First-principles data

ScGaO₃ in R3̄
functional: DFT (r2SCAN)
nearest neighbours (Ga–O): 1.95 Å
nearest neighbours (Sc–O): 2.04 Å

CsY₂InSe₄ in P6̄m2
functional: r2SCAN+rVV10
hole mass (in the ab plane): 1.4 m_e
hole mass (along c): 0.38 m_e

Na₅AgBr₆ in C2/m
functional: r2SCAN+rVV10 shifted to the HSE06 gap
refractive index at long wavelengths: 1.76
electronic permittivity: 3.09
refractive index at 589 nm: 1.79
birefringence at long wavelengths: 0.001
birefringence at 589 nm: 0.001
Abbe number: 34

SnTaS₃ in Pnma
functional: r2SCAN+rVV10
states at the Fermi level per eV per atom of its element (Sn 5s): 0.047
states at the Fermi level per eV per atom of its element (Sn 5p): 0.22
states at the Fermi level per eV per atom of its element (Ta 5d): 1.10
states at the Fermi level per eV per atom of its element (S 3p): 0.14

Rb2NiP2 in Cmcm
functional: r2SCAN+rVV10
mean Bader charge (Rb): 0.75 e
mean Bader charge (Ni): 0.06 e
mean Bader charge (P): -0.78 e

La3ZnN3 in P4/mmm
functional: DFT (r2SCAN)
formation energy: -1.23 eV per atom

Mg2Pd3Sn2 in R3m, 119Sn Mössbauer spectrum
functional: DFT (r2SCAN)
mean isomer shift against CaSnO3 or SnO2: 1.65 mm/s

Ag3WCl8 in C222
functional: r2SCAN+U+rVV10
effective density of valence states at 300 K: 1.7e+20 per cm³
distance to the next valence band of its spin: 0.40 eV
distance to the valence top of the other spin: 0.12 eV

Ru₂HfSi in P4/mmm
functional: DFT (r2SCAN)
states at the Fermi level: 0.067 per eV per atom

W₂CoPt in I4/mmm
functional: DFT (r2SCAN)
formation energy: -0.03 eV per atom

(H₃O)SO₃Cl in Pnma
functional: r2SCAN+rVV10
electron mass (along c): 1.1 m_e
electron mass (along b): 1.9 m_e
electron mass (along a): 2.8 m_e

La₂Co₃NiP₄ in P4̄m2
functional: DFT (r2SCAN)
band centre from the Fermi level (filled shells, Ni 3d): -2.11 eV
electrons per atom (filled shells, P 3p): 3.7
band centre from the Fermi level (filled shells, P 3p): -4.18 eV

FrCmTe₂ in P6₃/mmc
functional: r2SCAN+rVV10 shifted to the HSE06 gap
refractive index at long wavelengths: 2.55
electronic permittivity: 6.48
refractive index at 589 nm: 2.94
birefringence at long wavelengths: 0.121
birefringence at 589 nm: 0.363
onset of direct absorption at 1 per μm: 2.16 eV

Sc₂CO in R3̄m
functional: DFT (r2SCAN)
elastic constant (C11): 361 GPa
elastic constant (C12): 88.7 GPa
elastic constant (C13): 77.8 GPa
elastic constant (C33): 348 GPa
elastic constant (C44): 117 GPa
elastic constant (C14): -17.5 GPa

Hf₃Ti₂Al₄ in C2/m
functional: DFT (r2SCAN)
mean Bader basin volume (Hf): 17.8 Å³
mean Bader basin volume (Ti): 13.5 Å³
mean Bader basin volume (Al): 20.8 Å³

Ta₅VW₆ in Immm
functional: DFT (r2SCAN)
electrons per atom (filled shells, Ta 5d): 4.0
band centre from the Fermi level (filled shells, Ta 5d): -2.17 eV
electrons per atom (filled shells, V 3d): 3.8
band centre from the Fermi level (filled shells, V 3d): -1.41 eV
electrons per atom (filled shells, W 5d): 5.0
band centre from the Fermi level (filled shells, W 5d): -2.05 eV